Crystal & Symmetry & System & Method & Remark & Result \\
\hline
Cs4IrS4 & C2/m & -1.5% uniaxial strain along [100] & DFT (PBEsol) & not the ground state & largest local spin magnetic moment μ$_{spin}$ 1.232 μ_B; strain energy E$_s$ 0.384 meV/atom; applied uniaxial stress (σ > 0 for tension) -0.241 GPa \\
YMn3Ga9 & C2/m & on the lattice of YMn3Al9 & DFT (PBEsol) & doubtful & largest local spin magnetic moment μ$_{spin}$ 0.997 μ_B \\
cubic Cs$_2$InCrBr$_6$ & No. 225 & - & hybrid DFT (HSE06) & not the ground state & largest local spin magnetic moment μ$_{spin}$ 3.090 μ_B; harmonic average of the effective mass of holes over crystal directions 0.239 m_0 \\
monoclinic CrTi$_2$HfC$_2$N$_2$ & No. 8 & Cm order with 29% unlike pairs & hybrid DFT (HSE06) & - & largest local spin magnetic moment μ$_{spin}$ 2.726 μ_B \\